DFT results

alpha-Al2O3 (R-3c), Zr on Al's site next to Zr on Al's site, charge +1, spin 1/2, about D3 symmetry by PBEsol on HSE06 geometries -> total aluminum spin population 0.02 electrons, total oxygen spin population 0.30 electrons, total zirconium spin population 0.67 electrons
HfO2 (Pca21), N on O's site next to Sr on Hf's site, in its lowest form at each charge by DD-r2SCAN (remark: its two charges lie on unlike sites or axes; not checked against measurements) -> (1+/0) charge transition level above the VBM 1.98 eV, ∂(ε(+1/0) − E_VBM)/∂P -13 meV/GPa, d[EC − ε(+1/0)]/dP 24 meV/GPa